Calculations on RbGeO$_{6}$I (P312, No. 149) with PBEsol yield a cell volume per atom of 15.7 Å^3/atom.
With r2SCAN+rVV10, we obtain for Ti$_{2}$Ni$_{2}$Zn$_{3}$ (R-3m, No. 166) a cell volume per atom of 13.6 Å^3/atom.
With HSE06, we obtain for LaAgGa2 (Cmcm) a cell volume per atom of 21.6 Å^3/atom.
Calculations on ScCl$_{2}$Br (C2/m, No. 12) with LDA yield a cell volume per atom of 25.1 Å^3/atom.